Simulation summary

NiNdSi2 (space group Cmcm); r2SCAN; plasma frequency ωp: 4.7 eV; r.m.s. band velocity at the Fermi level: 0.59 ×10⁶ m/s; electronic density of states N(EF) for both spin directions: 0.41 per eV per atom; electron-phonon coupling strength: 0.39; transport e-ph coupling strength (λtr): 0.40; phonon energy ħω where cumulative λtr(ω) reaches λtr/2: 20 meV
HgCdTe2 (space group Cm), holes; r2SCAN+SOC (remark: The undoped crystal's own electrons and holes change the coefficient by 10 μV/K or more up to 10¹⁸ per cm³ at 300 K, up to 10¹⁹ at 600 K and up to 10¹⁹ at 900 K, and the second set's often at heavier doping and lower temperature too. Those values, of which some even have their sign reversed, hang on the gap, and on giving electrons and holes the same relaxation time. r2SCAN usually makes a gap too narrow. HSE06 gives these bands a gap of 0.46 eV); max. power factor/τ (T = 300 K): 4.8 ×10¹⁰ W/(m K² s); max. power factor/τ (T = 600 K): 14 ×10¹⁰ W/(m K² s); max. power factor/τ (T = 900 K): 26 ×10¹⁰ W/(m K² s)
InBiTeO6 (space group P-31c), at 300 K; r2SCAN; frequency at 50% cumulative lattice thermal conductivity: 55 cm⁻¹; frequency at 90% cumulative lattice thermal conductivity: 254 cm⁻¹
CuSi2P3 (space group Imm2), at 300 K; r2SCAN; 100 × F_cubic/F_harmonic at classical thermal displacements: 16; percentage contribution of four-phonon processes to the scattering of heat-carrying phonons: 6; percentage contribution of tunneling to thermal conductivity: 0.00